First-principles data

TASK predicts that PbAg2MgSe4 (I-42m) has a density of states within about 0.2 eV of the Fermi level of 0.079 states/eV per atom.
rVV10 gives Al2NiS4 (C2/m) a net moment of 0.00 μB/atom.
r2SCAN+SOC predicts that Zr4CN3 (R-3m) (strained +4.5% in shear between [0001] and [1-100]) has a density of states within about 0.2 eV of the Fermi level of 0.289 states/eV per atom.
PET-OMat-S (machine-learned potential) predicts that NiCoCu10 (I4/mmm) has a lowest optical phonon at the zone centre (negative if imaginary) of 88.41 cm⁻¹.
r²SCAN gives ordered Ga0.2Al0.8P0.2Sb0.8 (R3m) a theoretical band gap of 0.54 eV.
GGA-PBEsol predicts that Zn2AgAu2Sr (P-3m1) has an elastic constant C33 of 75.07 GPa, an elastic constant C44 of 26.75 GPa, a Drude plasma energy (mean over directions) of 5.701 eV, a Drude plasma energy (in the basal plane) of 6.348 eV, a Drude plasma energy (along c) of 4.113 eV and a resistivity times mean free path, ρλ (mean over directions) of 13.48 10⁻¹⁶ Ω m².
r2SCAN+SOC predicts that Pt2BaAs (I-42d) has an energy of formation of -0.86 eV/atom.
WC gives NiTaSi (F-43m) (+1% equibiaxial strain in (001)) a density of states within about 0.2 eV of the Fermi level of 0.749 states/eV per atom and a mean Fermi velocity of 3.767 10⁵ m/s.